First-principles data

Ir by DFT-PBEsol => electron-phonon coupling constant λ 0.393, electrons' mean free path at 300 K 9.255 nm [experiment: electron–phonon coupling constant 0.34 (by McMillan's formula, from Tc and Debye temperature with mu* = 0.13)]
TiWCu in P4/nmm, (110) biaxial strain, ε∥ = +3.6%, ε⊥ = 0 by DFT-PBEsol => electron-phonon coupling constant λ 0.287, electrons' mean free path at 300 K 8.239 nm